DFT results

According to DFT-PBEsol, a Hf_Ti center in baddeleyite-type titanium dioxide (substituted fraction x = 1/8) (remark: doubtful) has a substitution energy E_sub of -1.40 eV.

At the DFT-PBEsol level, a Se_P center in NbAsP (#12) (substituted fraction x = 1/12) shows a substitution energy E_sub of 0.10 eV.

At the PBE+D3(BJ) level, a V_Te (q = 0) center (6-fold site) in tellurantimony (antimony telluride) (35-atom host supercell, Sb-rich regime) shows a defect formation enthalpy ΔH_f of 1.76 eV.

According to DFT-r2SCAN, an Ag_Cd center (site 2 of 2) in ordered Cd0.5Zn0.5O (#156) (substituted fraction x = 1/8) has a net magnetic moment of the simulation cell (spin only) of 1.062 μ_B and a largest atomic spin magnetic moment of 0.311 μ_B.

At the DFT-PBEsol level, a (11-20)-oriented surface of ordered FeSe0.5Te0.5 (#187) (3.9 Å thin film) shows a vacuum work function of 4.45 eV.

According to DFT-PBE, a Sn_As center in ordered AlAs0.5Sb0.5 (#115) (substituted fraction x = 1/8) (remark: doubtful) has a substitution energy E_sub of 1.76 eV.

At the DFT-PBEsol level, a (001)-oriented surface of C49 titanium disilicide (#63) (5.3 Å thin film) shows a surface formation energy of 1.93 J m-2.

At the PET-OMat-S (machine-learned potential) level, MnCoSrBaO5 (#47) shows an average volume per atom of 13.8 Å^3/atom.

According to HSEsol, a (010)-oriented surface of AlScIn2N4 (#8) (3.4 Å thin film) has a calculated minimum direct band gap of 2.650 eV.

At the DFT-PBEsol level, a (100)-oriented surface of Cu2NI (#5) (4.7 Å thin film) shows an electron affinity χ of 5.02 eV.

According to DFT-PBE, a Nb_Mo center in MoSiC2 (#115) (substituted fraction x = 1/8) has a D(E) averaged from about 0.4 eV below to about 0.4 eV above E_F of 0.632 states/eV per atom.

At the GFN1-xTB (tight binding) level, a neutral Li interstitial in 2H-SiC (P63mc) (36-atom cell) shows a calculated max. energy gap near E_F of 2.567 eV and a calculated energy separation between the highest filled and lowest empty states of 0.000 eV. Measurements on undoped SiC (2H, P63mc) find a band gap of 3.2 eV.

According to PET-MAD-S 1.6+D3(BJ) (machine-learned potential), the (010) surface of YSc2InN4 (C2/m) (4.9 Å film) has a surface formation energy of 2.95 J m-2.

According to PET-OMAD-S+D3(BJ) (machine-learned potential), a 2D form of P-gold(I) bromide (3 ML) has an energy of cleavage of 0.50 J m-2.

At the DFT-PBEsol level, WMoSi2O8 (#71) shows an average distance from W to its 6 nearest neighbors of 2.008 Å.

At the r2SCAN+D4 level, wurtzite zinc selenide (#186) shows a calculated max. energy gap near E_F of 1.772 eV and a calculated energy separation between the highest filled and lowest empty states of 1.772 eV. In the lab, it shows a band gap of 2.8 eV (wurtzite).